Computed values

With HSE, we obtain for Ag2NiAu (No. 123) (at a pressure of 6 GPa) a theoretical electronic band gap of 0.0 eV.

With HSE, we obtain for MgTiAg4 (No. 65) (uniaxial strain ∥ [100]: -1.5%) a theoretical electronic band gap of 0.0 eV.

Calculations on In2ZrCl6 (P-31m) (at 3 GPa) with rev-vdW-DF2 yield a theoretical electronic band gap of 1.6 eV.

With HSE, we obtain for Ra2Sr2SiGe (No. 115) a theoretical electronic band gap of 0.3 eV.

With HSE12s, we obtain for MgMnPd2 (No. 166) a theoretical electronic band gap of 0.0 eV.

Calculations on CH4N2Te (No. 62) with r2SCAN+D3(BJ) yield a theoretical electronic band gap of 2.9 eV.

In experiments on unstrained AlAs (zincblende, F-43m), the band gap is 2.15 eV (300 K, indirect, excitonic gap, photoluminescence). With PBEsol+D3, we obtain for wurtzite AlAs (P63mc) (+2% uniaxial strain along [0001]) a theoretical electronic band gap of 1.6 eV.

With TASK, we obtain for InB3P3As (Cm) (at 6 GPa) a theoretical electronic band gap of 0.2 eV.